Simulation summary

Formula & Case & Functional & Remark & E_bind(H) w.r.t. H_i 7.0 Å into 4H-SiC, positive if bound, E_F at VBM(4H-SiC) [eV] \\
\hline
N_C–H complex near the interface between SiO2 and the polar faces of 4H-SiC & 3.9 Å inside 4H-SiC from interface 1, SiO2/4H-SiC on the (0001) Si face & HSE06 & one site in one model; the passivant doesn't stay bonded at the defect; its depth differs with its charge; not checked against measurements & -0.36 \\